Ca2RhPdP2 (Pmc2_1) | r2SCAN meta-GGA | bare plasma frequency ωpl 2.60 eV | square root of the mean-square Fermi velocity 3.34 ×10⁵ m/s | figure of merit ρ0λ 25.6 ×10⁻¹⁶ Ω m² | smallest intraband plasma frequency 2.20 eV | largest principal value of ωp 3.19 eV | ρλ product along the best axis 18.7 ×10⁻¹⁶ Ω m²